Calculated properties

Within rev-vdW-DF2 with spin-orbit coupling, monolayer WS2 on a polar monolayer of α-In2Se3 (√7×√7 on 2×2 cells, rotated by 19°, the polar layer strained to fit, as the polar layer's dipole switches from away from WS2 to toward it) (remark: not checked against measurements; rough, as the gap is nearly or fully closed) is found to have a Δ[E$_{CBM}$(WS$_2$) − E$_{CBM}$(polar layer)] of -0.927 eV and an atom-averaged electrostatic potential shift, WS$_2$ minus polar layer of 0.925 V.
Within rev-vdW-DF2 with spin-orbit coupling, the ZrSe$_2$/Al$_2$Se$_3$ heterobilayer with polar α-In$_2$Se$_3$-type Al$_2$Se$_3$ (1×1 on 1×1 cells, the polar layer strained to fit, as the polar layer's dipole switches from away from ZrSe2 to toward it) (remark: not checked against measurements; rough, as the gap is nearly or fully closed) is found to have a Δ[E$_{CBM}$(ZrSe$_2$) − E$_{CBM}$(polar layer)] of -1.308 eV and an atom-averaged electrostatic potential shift, ZrSe$_2$ minus polar layer of 1.331 V.